Computed values

According to LAK on r2SCAN geometries, an In atom (bonded to 4 O; to 5 O without the defect; 3.09 Å from the defect) at an O vacancy holding one H (charge -1; as H on metal; the missing O was bonded to 1 In, 1 Ga and 2 Zn; nearest metals Ga at 1.7 Å, Zn at 2.0 Å, Zn at 2.4 Å, In at 3.1 Å and Ga at 3.2 Å) in amorphous InGaZnO4 (remark: such values missed their lab check, which had only other elements; a learned potential made the glass; it may ionize in a larger cell; metals trap two of the electrons, and in HSE06 such forms are almost never as stable as charge +1) has a quadrupole coupling C_Q of ¹¹⁵In of -198 MHz.